Calculations on ordered PbSi2.5Ge2.5 (Pm, monoclinic) ((1,1) superlattice) with PET-OMat-S (machine-learned potential) yield a G_VRH of 35.21 GPa, a VRH Young's modulus of 87.20 GPa, a largest normal-mode wavenumber at the simulation cell's Brillouin-zone center of 455.7 cm-1, a Hill-averaged Poisson ratio of 0.238, a longitudinal sound speed in the polycrystalline material of 4.484 km s⁻¹ and a transverse sound velocity v_t of the polycrystalline aggregate of 2.629 km s⁻¹.
Calculations on Co3Ga (I4/mmm) with PBEsol+SOC yield a calculated band gap of 0.00 eV.
Calculations on WNiRh (C2/m) (2 + 2 superlattice) with SevenNet-0 (machine-learned potential) yield a bulk modulus of 278 GPa.
With HSE06, we obtain for a sheet of SnAt2 (two monolayers in the same orientation, astatine above tin) an E_vac − E_CBM of 3.77 eV.
With WC, we obtain for LaV2Si2C (P4/mmm) a density of states within about 0.4 eV of the Fermi energy of 0.662 states/eV per atom.
With PBEsol, we obtain for Mn3Fe3Co2 (Pmm2, orthorhombic) ((1,1) superlattice) a density of 9.381 g cm⁻³, an average nearest-neighbor distance of 2.387 Å, a unit cell dimension a of 3.866 Å, a b of 4.886 Å, a c-axis length of 4.219 Å and a mean Mn–neighbor distance (12 nearest neighbors) of 2.416 Å.
With LDA (VWN), we obtain for Ba2Co3Rh3Pb4 (P6/mmm, hexagonal) ((1,1) superlattice) (remark: doubtful) a net magnetization of 0.07 μB per atom.
With HSE06, we obtain for SrCaGe2N2 (P4mm) (1 + 1 superlattice) a transverse sound velocity v_t of the polycrystalline aggregate of 3.054 km s⁻¹ and a Θ_D (elastic) of 391.5 K.
Calculations on Rb2Sn2AsBi (P3m1) with PBEsol yield an enthalpy of formation of -0.30 eV atom⁻¹.
Calculations on iron dinitride (Pnnm, orthorhombic) with r²SCAN yield a V/N of 7.5 Å³/atom.
Calculations on CuCNSe (R3m) with PBEsol yield a bulk modulus of 48 GPa.
Calculations on tetragonal germanium dioxide with HSEsol yield a calculated band gap of 3.76 eV. Experimentally, it has an optical gap of 5.35 eV (rutile, direct-allowed transition).
Calculations on EuFCl (P4/nmm, tetragonal) with HSE06 yield a largest on-site spin moment of 6.725 μB.
With optB88-vdW, we obtain for CuAgIn2Te4 (Pm, monoclinic) ((1,1) superlattice) a calculated band gap of 0.00 eV.
Calculations on TaMoC2 (P-6m2, hexagonal) ((1,1) superlattice) with optB88-vdW (remark: doubtful: it includes the strain energy of another functional's geometry) yield an enthalpy of formation of -0.30 eV atom⁻¹.
With PBEsol, we obtain for SrCaPd4Al2 (P21/m) (2 + 2 superlattice) a density of states within about 0.4 eV of the Fermi energy of 0.386 states/eV per atom.